Calculated properties

* hexagonal BN, O_{N}–C_{N} center, at the measured lattice, charge +1, spin 1/2, about Cs symmetry, nucleus: B with 2 N at 1.43 to 1.44 Å and 1 C at 1.51 Å, 1.51 Å from the atom with the most spin: r2SCAN on HSE06 geometries ¹¹B quadrupolar coupling constant CQ 4.16 MHz, net unpaired spin inside the atomic Voronoi polyhedron 0.020 electrons